With r2SCAN+U, we obtain for Mn15FeO32(NO2) (space group P1) a ρ_calc of 4.35 g cm⁻³ and a ΔE vs. competing phases of 22 meV per atom.